Computed values

According to r2SCAN+rVV10, K4Tl8La4SeS11 in Pm, #6 has a mass density of 5.30 g/cm³, a decomposition energy ΔEd (compound minus competing phases) of 31 meV atom⁻¹ and a cohesive energy of 4.11 eV per atom.

According to r2SCAN+rVV10, the (210) surface of olivine lithium zinc bromide has a surface energy per unit area of 0.21 J m-2.

At the r²SCAN level, LaTaSi2N4S in P-6c2, #188 shows a V/N of 15.1 Å³/atom.

At the r2SCAN, for the best-conducting or the mean polarisation level, ZnTh6S4 in Cmcm (remark: above a zero of ε1 at 3.42 eV that is too damped to count) shows a ħω_p of the lowest plasmon (most conductive polarisation or polarisation average) of 13.62 eV.

At the r2SCAN+rVV10 level, the (100) surface of clinocervantite (antimony tetroxide) (remark: may be polar) shows a surface energy per unit area of 1.58 J m-2.

At the r²SCAN level, the (010) surface of Zn5Ga12O2N14 in Pnnm shows a surface energy per unit area of 1.04 J m-2.

At the r²SCAN level, MnFeNi2B4 in Pmm2, #25 (remark: the magnetic order is undecided) shows a largest atomic magnetic moment of 2.09 μ_B, a magnetization of 0.00 T, an abs((N_↑ − N_↓)/(N_↑ + N_↓)) at EF of 0.00 % and an energy advantage of parallel spin alignment over the best alternative arrangement of -11.7 meV per magnetic atom.

According to r2SCAN+rVV10, the (110) surface of BaY2(O2)F6 in C2/m, #12 has a surface energy per unit area of 0.61 J m-2.

At the r²SCAN level, ScAl5N5 in P3m1 shows a net magnetic moment μ of 0.00 μB per atom.

At the HSE level, AsP7 in R3, #146 shows a V/N of 19.8 Å³/atom.

At the r²SCAN level, Y2AlSi in Amm2 (spin-orbit: if heavy) shows a ρph(300 K) along the best-conducting direction (r2SCAN, SOC-corrected where applicable) of 18.48 μΩ·cm, a r2SCAN electrical resistivity anisotropy ratio (max/min, including any SOC correction) of 7.94, a r2SCAN Ziman electron-phonon resistivity at 77 K, SOC-corrected where applicable of 5.18 μΩ·cm, a (1/ρ)(dρ/dT) of the phonon-limited resistivity at 300 K in r2SCAN with any SOC correction of 0.375 % per K, a τ_Drude (300 K, r2SCAN, SOC-corrected where applicable) of 13.2 fs and a plasma energy ħω_p calculated with r2SCAN, including any SOC shift of 3.15 eV.

According to r2SCAN+rVV10, KAl2GeAs in P-3m1, #164 has a net magnetic moment μ of 0.00 μB per atom.

At the HSE level, YAgO2 in P21/c shows a theoretical smallest direct gap of 1.85 eV.

At the r2SCAN+D4 level, silicon monotelluride (SiTe) in Cmc2_1, #36 shows an incompressibility of 26 GPa.

According to r²SCAN, CsKLiBiO3 in P2_1/m, #11 (temperature: 300) has a LTC in the direction of easiest heat flow at 300 K from the phonon Boltzmann equation at the r2SCAN level of 1.44 W/mK, an isotropic average of the lattice thermal conductivity tensor at 300 K without isotopic disorder (phonon Boltzmann equation, r2SCAN meta-GGA) of 1.11 W/mK, a Γ_4ph/Γ_total of heat-carrying phonons at 300 K (r2SCAN, BTE) of 21.0 %, a κ-weighted median phonon MFP (r2SCAN, BTE, 300 K) of 10.0 nm, an a-axis lattice thermal conductivity at 300 K (r2SCAN, phonon BTE) of 1.04 W/mK and a b-axis lattice thermal conductivity at 300 K from the Boltzmann transport equation with r2SCAN of 1.44 W/mK.

At the r2SCAN+U level, Cu2MoO4 in P2/c, #13 shows a theoretical bandgap of 1.22 eV.

According to r2SCAN+U, the (331) surface of MnRh2O4 in Fd-3m has a surface energy per unit area of 1.80 J m-2.

According to HSE, Ag2RhIrS4 in P-3m1, #164 has a V/N of 19.5 Å³/atom.

According to Meep, on r2SCAN+rVV10, La3RuON4 in I4/mcm, #140 has a wire-grid PER at 248 nm of 36.8 dB and a transmittance of the wire-grid polariser at a wavelength of 248 nm of 44 %.

According to r²SCAN, the (10-10) surface of Co2AlSi2 in P3m1, #156 (no spin) has a surface energy per unit area of 2.09 J m-2.

According to r2SCAN+rVV10, Mg3CdSb8 in P1 has an incompressibility of 37 GPa.

At the r2SCAN+U level, WSiO4 in I4_1/amd, #141 (no spin) shows a V/N of 10.6 Å³/atom.

According to HSE, BeGa2SnAs4 in I-42m, #121 has a theoretical smallest direct gap of 1.55 eV and a theoretical band gap including spin-orbit coupling of 1.40 eV.

At the Boltzmann equation in r2SCAN+U level, CuCmO2 in R-3m, #166 (temperature: 300, grain: 50) (remark: without scattering by spins) shows an average lattice thermal conductivity at 300 K from the Boltzmann transport equation with r2SCAN+U of 4.67 W/mK, a r2SCAN+U BTE phonon thermal conductivity κph in the direction of poorest heat conduction at 300 K of 4.61 W/mK, a κ_lat anisotropy ratio (max/min) at 300 K from BTE calculations using r2SCAN with a Hubbard U correction of 1.04 and an average lattice thermal conductivity at 300 K for a grain size of 50 nm (r2SCAN+U) of 3.1 W/mK.